Pt2GeSi (space group P21/m) by PBE (remark: doubtful: it includes the strain energy of another functional's geometry) → formation enthalpy -0.6 eV/atom
In2Al3As3Sb2 (space group Cm, #8) by PET-MAD-S 1.6 (machine-learned potential) → formation enthalpy -0.4 eV/atom
ordered Mg0.25Zn0.75S (space group P-43m, #215) by MACE-MPA-0 (machine-learned potential) → formation enthalpy -1.0 eV/atom
Ba3C (space group P63/mcm, #193) by RPBE (remark: doubtful: it includes the strain energy of another functional's geometry) → formation enthalpy 0.3 eV/atom
Al4C (space group R-3m, #166) by PBE+D3 (remark: doubtful: it includes the strain energy of another functional's geometry) → formation enthalpy 0.4 eV/atom
AlMoSi (space group P3212, #153) by LDA (remark: doubtful: it includes the strain energy of another functional's geometry) → formation enthalpy -0.4 eV/atom
GeSi2N4 (space group Cc, #9) by PBE (remark: doubtful) → formation enthalpy -0.6 eV/atom
Pb3GeSn2 (space group Imm2, #44) by MACE-MPA-0 (machine-learned potential) → formation enthalpy 0.2 eV/atom